DFT results

Q: What does DFT-r2SCAN give for A15 PtMo3?
A: The colour CIELAB (L*) is 87, the colour CIELAB (a*) is -1, the colour CIELAB (b*) is 2 and the colour CIELAB (C*) is 2.

Q: What does r²SCAN+rVV10 give for TlInH in P1?
A: The states at Fermi level with spin-orbit coupling is 0.24 per eV per atom.